Computed values

- Sn4S2SeTe in C2/m: PBE E_form -0.35 eV atom⁻¹
- cubic diamond (carbon), [001] axis strained uniaxially by +1.5%: Tersoff (force field) strain energy 4.150 meV per atom, uniaxial stress σ (positive in tension) 15.58 GPa
- L10 FePd in P4/mmm: MEAM (force field) ΔE relative to the CuPt-type structure -64.18 meV per atom
- PbCaFeTaO6 in F-43m, at 9 GPa: PBE (remark: doubtful) magnetic moment per atom 0.10 Bohr magnetons per atom
- Zn2CdTe3 in P3m1, +2% strain along [1-100], no Poisson relaxation: bond-order (force field) strain energy 2.346 meV per atom, uniaxial stress σ (positive in tension) 1.145 GPa
- CsP4F13 in I-4, [001] axis strained uniaxially by -1.5%: PBE calculated bandgap 4.66 eV
- HgCdSe2 in P3m1: PET-OMAD-S+D3(BJ) (machine-learned potential) lowest optical-branch frequency at the BZ center (negative for an imaginary mode) 18.35 1/cm
- Ni2Pd3CoSi3 in I-4m2, external pressure of 12 GPa: PET-OMat-S (machine-learned potential) V/N 13.6 Å³/atom
- Si2GeO6 in C222, ε_biax = +2% in the (100) plane, all other strains zero: rigid-ion Morse (force field) strain energy 10.56 meV per atom, average in-plane stress (tensile positive) 5.498 GPa
- Ga3InAl2N3As3 in P31m: PBEsol electronic density of states near the Fermi level (within about 0.4 eV) 0.202 states/eV per atom
- auricupride (Cu3Au): PBEsol electronic density of states near the Fermi level (within about 0.2 eV) 0.311 states/eV per atom
- SnGe in C2/m, (010) biaxial strain, ε = +4.5%: LDA lowest optical-branch frequency at the BZ center (negative for an imaginary mode) 42.61 1/cm